1. cubic CSi (F-43m), interstitial Na at the Si-core 90° Lomer dislocation, Burgers vector 1/2⟨110⟩, line along ⟨110⟩, glide plane (001), core structure: 5/7 ring, one defect per 12.3 Å of line: HSE06 on r²SCAN geometries (remark: the same calculation in r2SCAN missed its lab check in Si; the crystal between the cell's cores is strongly sheared) defect–dislocation binding energy for q = +1, positive for attraction 4.98 eV